Computed values

H interstitial in amorphous In-Ga-Zn-O (In:Ga:Zn = 2:3:1), 174-atom supercell, sample 5 by r²SCAN + transition-state theory (remark: a learned potential made the glass; not checked against measurements) → D$_H$/D$_D$ at 100 °C 2.0, D$_H$/D$_D$ at 200 °C 1.8, D$_H$/D$_D$ at 300 °C 1.7, D$_H$/D$_D$ at 400 °C 1.6